Formula & Space group & Method & Formation enthalpy [eV per atom] \\
\hline
W9Re & P4/mmm & DFT-r2SCAN & 0.02 \\
orthorhombic DyScRu$_{2}$Os$_{2}$Si$_{2}$C$_{2}$ & Amm2 & DFT-r2SCAN & -0.59 \\
rhombohedral ZrTa$_{3}$Re$_{4}$ & R3m & DFT-r2SCAN & -0.22 \\
orthorhombic ZrNbAl$_{6}$ & Cmmm & DFT-r2SCAN & -0.47 \\
orthorhombic NaB$_{13}$C$_{2}$ & Imma & rev-vdW-DF2 & -0.17 \\
tetragonal CaCu$_{2}$O$_{4}$ & I4$_{1}$/a & DFT-r2SCAN & -1.50 \\
hexagonal LiC$_{6}$ & P6/mmm & DFT-r2SCAN & -0.03 \\
tetragonal Ni$_{9}$Ge$_{2}$Si & P4/mmm & DFT-r2SCAN & -0.31 \\
orthorhombic Ta$_{3}$WNiSi & Cmm2 & DFT-PBEsol & -0.41 \\
orthorhombic In$_{2}$BrCl & Pmc2$_{1}$ & r²SCAN+rVV10 & -0.86 \\
SrCu2SiS4 & P3121 & DFT-r2SCAN & -1.08 \\
Al13Ta3O21 & P-3 & DFT-r2SCAN & -3.02 \\